Simulation summary

According to r²SCAN+D3(BJ), Ba2LaSbO6 [Fm-3m] (at the lattice parameters of Ba2YSbO6) has a lowest zone-center optical phonon frequency (negative if imaginary) of -144.3 cm-1, an average electronic part of the relative permittivity of 4.021, a long-wavelength index of refraction (isotropic average) of 2.005 and a birefringence Δn (ne − no) of 0.000. According to AK13, CsLi2Sb [Fm-3m] has a me* of 0.50 m_e. At the DFT-r2SCAN level, Zr6MnFe2Rh3 [Cmmm] shows a D_calc of 8.367 g/cc, a mean nearest-neighbour distance of 2.778 Å, a cell parameter a of 4.578 Å, a b lattice parameter of 13.72 Å, a c of 6.462 Å and an average distance from Mn to its 8 nearest neighbors of 2.763 Å. At the PET-OMat-S (machine-learned potential) level, Ag2Sc4BiAsSe4 [C222] shows an atomic volume of 30 Å³/atom. At the BEEF-vdW level, ordered PtZr0.5Ti0.5S2Se2 [C2/m] shows a lowest zone-center optical phonon frequency (negative if imaginary) of -170.9 cm-1. At the DFT-r2SCAN level, MnP [Cmcm] shows a formation energy from the elements of 0.0 eV atom⁻¹. In experiments on MnP (CoP type), the formation enthalpy is -23 kcal/mol (298 K). According to DFT (LDA), PbRuTeO6 [P312] has a magnetic moment of 0.2 Bohr magnetons per atom. At the QSGW level, cubic BaZrO3 [Pm-3m] shows a computed electronic band gap of 5.6 eV. In experiments on it, the band gap is 5.3 eV (cubic perovskite). According to DFT-r2SCAN, Sn4GeTe5 [I4] has a harmonic average of the effective mass of holes over crystal directions of 0.115 m_e. According to DFT-PBEsol, ordered Hf0.5Zr0.5RhAs [P-4m2] has a Debye characteristic temperature from elastic data of 324.3 K. According to AM05, Cu3Al5 [Amm2] has an atomic volume of 14 Å³/atom. At the DFT-PBEsol level, BAl6P6As [R3m] shows a lowest zone-center optical phonon frequency (negative if imaginary) of 49.36 cm-1. According to SevenNet-0 (machine-learned potential), Ta2Nb3VAsP5 [Cm] has a bulk modulus B of 160 GPa. According to DFT-PBEsol, Ca2GaNbO6 [I4/m] (remark: without LO-TO splitting) has a maximum zone-center phonon frequency (no LO-TO splitting) of 828 cm-1. At the optB86b-vdW level, TiVC [I41md] shows a formation energy from the elements of -0.6 eV atom⁻¹. At the SevenNet-l3i5 (machine-learned potential) level, V3Ru [Immm] (remark: without LO-TO splitting) shows a maximum zone-center phonon frequency (no LO-TO splitting) of 261 cm-1.